Calculated properties

Q: What does r2SCAN give for InBC in P6_3/mmc, #194?
A: The mean atomic volume is 12.3 Å³/atom.

Q: What does PBEsol give for Al5InN5Sb in P3m1, #156 (ε_biax = -1% in the (0001) plane)?
A: The computed band gap is 0.00 eV.